Computed values

AM05 gives orthorhombic ordered W₀.₅Mo₀.₅ [Cmmm] a DOS within ~0.2 eV of EF of 0.543 states/eV per atom and an average Fermi velocity of 7.561 10⁵ m/s. DFT (PBE) predicts that monoclinic ordered Ge₀.₅Si₁.₅C₃ [Cm] (-2% (001) biaxial strain) has a theoretical E_gap of 0.0 eV. DFT (PBE) predicts that Hg2CrO4 [I4/mmm] has a total magnetic moment per atom of 0.1 Bohr magnetons per atom. DFT-LDA predicts that tetragonal Pb₂TiSnO₆ [P4mm] has a hole effective mass (harmonic mean over directions) of 0.629 m_0. Measurements on LaAlO3 (perovskite, R-3c) at ambient pressure find a band gap of 5.6 eV. HSE06 hybrid DFT gives rhombohedral lanthanum aluminum oxide [R3̄c] (P = 6 GPa) a theoretical E_gap of 5.5 eV. DFT-LDA gives hexagonal SrMnS₃ [P6₃mc] (remark: doubtful) a DOS within ~0.2 eV of EF of 0.230 states/eV per atom and a spin polarization near the Fermi level of -19.33 %. DFT (PBEsol) gives orthorhombic MnFe₂Pt₄Ni₅ [Pmm2] a longest Ni bond length in the first coordination shell of 2.707 Å. DFT (PBE) gives ScCu2AlO4 [P2/m] a mean distance between the aluminum site and the 6 closest atoms of 1.961 Å.